{"compound": "MgV2O5", "space_group": "No. 63", "method": "r2SCAN+rVV10", "volume [Å³ per atom]": 12}
{"compound": "Ba2SbI", "space_group": "No. 227", "method": "r2SCAN+rVV10", "heat of formation [eV atom⁻¹]": -1.7}
{"compound": "Li2CoVO4", "space_group": "No. 7", "method": "r2SCAN+rVV10", "computed direct gap Eg^dir [eV]": 0.30}
{"compound": "AcF3", "space_group": "No. 194", "method": "HSE06", "computed direct gap Eg^dir [eV]": 9.10}
{"compound": "TlLaO3", "space_group": "No. 11", "method": "HSE06", "computed direct gap Eg^dir [eV]": 2.82}
{"compound": "Y2CAs", "space_group": "No. 122", "method": "r²SCAN", "calculated density [g cm⁻³]": 5.65, "energy above the lowest-energy combination of other phases [meV per atom]": 92, "crystal binding energy relative to isolated atoms [eV atom⁻¹]": 5.73, "N(EF) [per eV per atom]": 0.15}
{"compound": "Cs2Te", "space_group": "Pnma", "method": "r²SCAN", "volume [Å³ per atom]": 53}
{"compound": "Mg2SiO4", "space_group": "Fd-3m", "method": "r²SCAN", "B0 [GPa]": 191, "observed": "bulk modulus 184 GPa (spinel, 300 K)"}
{"compound": "TlSb4F13", "space_group": "No. 82", "method": "r2SCAN+rVV10", "heat of formation [eV atom⁻¹]": -2.5}
{"compound": "TiCl2", "space_group": "No. 15", "method": "r2SCAN linear response, mean field", "linear-response MFA antiferromagnetic transition temperature T_N [K]": 543}
{"compound": "BaLaTi2O5", "space_group": "P4/mmm", "method": "r²SCAN", "computed bandgap [eV]": 0.0}
{"compound": "FeCr2O8", "space_group": "C2/m", "method": "r2SCAN+U", "volume [Å³ per atom]": 14}
{"compound": "Cs3Au3Sb2", "space_group": "No. 64", "method": "HSE06", "computed direct gap Eg^dir [eV]": 1.74}
{"compound": "K2NaInBi2", "space_group": "No. 72", "method": "HSE06", "computed direct gap Eg^dir [eV]": 0.64}
{"compound": "MnFeI2F2", "space_group": "No. 98", "method": "r2SCAN+U", "heat of formation [eV atom⁻¹]": -1.6}
{"compound": "Rb3NiPd2F9", "space_group": "P-3m1", "method": "r2SCAN+U", "net spin moment [μB/atom]": 0.0}